AFQMC on cohesion (against r2SCAN+rVV10) predicts that rock-salt SrTe (space group Fm-3m) has an auxiliary-field quantum Monte Carlo correction to the cohesive energy of -0.22 eV per atom.
r²SCAN predicts that NaCl-type BiLa has a formation enthalpy of -1.31 eV per atom. In experiments on it, the formation enthalpy is -53 kcal/mol (NaCl type).
r2SCAN+DMFT at 600 K predicts that Cu₃GdO₇Sr₂ (space group Pmmm, no. 47) has a smaller of the magnetic-ion shares of the valence and conduction band edge states in DMFT, taken as 0 when no gap exists or a wide band sets it of 0.00 %.
r2SCAN+rVV10 gives the (112) surface of S₂Sr (space group I4/mcm, no. 140) an ionization energy of 3.96 eV.
r²SCAN predicts that Sr4V3O10 (space group I4/mmm) has a K0 of 170 GPa.
r²SCAN predicts that CoFe (space group R3̄m, no. 166) has a formation enthalpy of 0.01 eV per atom.
r²SCAN gives the (100) surface of RuSi₂Th (space group P2₁/m, no. 11) a WF of 3.06 eV.
r²SCAN gives BiIrO₆Sr₂ (space group C2/m, no. 12) a net magnetization of 0.00 μ_B/atom.